Simulation summary

The reaction RuCp2 → C10H9Ru* + H* (by C-H scission; RuCp2 = bis(cyclopentadienyl)ruthenium) at a full inhibitor layer of butanethiol (bound by BuSH → C4H9S* + ½ H2; 5.7 per nm²) on clean Ru(0001) surface (cell footprint 1.57 nm², gas pressure set to 10 Pa) was studied in transition-state theory on rev-vdW-DF2//r²SCAN+rVV10 (remark: not checked against measurements; from a constrained structure, not a true saddle; the final products' energy is unknown; with estimated vibrations), where its log10 of the net rate per site in s⁻¹ at 150 °C, ignoring competing reactions equals -69.6, its log10 of the net rate per site in s⁻¹ at 250 °C, ignoring competing reactions equals -56.3 and its log10 of the net rate per site in s⁻¹ at 350 °C, ignoring competing reactions equals -47.3. Within B3LYP-D4/C-PCM, the first intermediate of aqueous Si-N bond cleavage by H2O, assisted by H$_{3}$PO$_{4}$, in Si(OH)$_{3}$-NHSiH$_{3}$ (silicon nitride cluster model) (3 further explicit waters, etchant at 1 mol/L, associative path; at this point: adduct) is found to have a Si–N(leaving group) distance of 1.956 Å. Within r²SCAN+rVV10, HCl/AlN(10$\bar{1}$0) (6.5 molecules nm⁻² adsorbed on the clean surface) (0.93 nm^2 surface supercell) is found to have an E$_{v}$ of the slab's upper half relative to E$_{vac}$ of -7.04 eV and a conduction band edge of the slab's upper half on the absolute (vacuum) scale of -2.88 eV. Within LDA on r²SCAN+rVV10 geometries, a shorted capacitor of wurtzite Al0.67Sc0.33N (0001) between Pt(111) electrodes (16 cation planes thick, ordered alloy with zigzag chains of the rarer cation, fcc Pt strained to fit the film, abrupt single-domain model) (remark: the same calculation in HSE06 missed its lab check) is found to have an E$_{C}$ − E$_{F}$ at the interface that the polarisation points away from of 1.51 eV, a conduction-band offset from the electrode Fermi level (P toward the interface) of 1.80 eV, a hole barrier height for polarization directed away from the interface of 1.26 eV and a p-type SBH (polarization into the interface) of 0.98 eV.